Compound	Space group	Functional	net magnetic moment μ [μB/atom]
alpha-Sr	-	vdW-DF3-opt2	0.0
CeIr2	Fd-3m	vdW-DF3-opt2	0.0